Simulation summary

| compound | case | functional | remark | shift in Hf 4f core-electron binding energy (CEBE) on going from HfF4 gas (vacuum-level zero) to the solid (Fermi-level zero) [eV] |
|---|---|---|---|---|
| a-HfO2 between two TiN(001) contacts (5.2 extra O/nm²) | Hf atom (bonded to 6 O at 2.05 to 2.19 Å; 3.0 Å from the defect's centre; 2.9 Å into the amorphous HfO2 from the electrode's outer plane) at an N vacancy (in the electrode's outer plane) in a stack | r2SCAN ΔSCF | atoms' shifts narrowly missed their lab check; one small model of the interface; the stack has a lower, rebuilt form; atoms move off their sites; the oxide's binding energies are probably too high | -8.54 |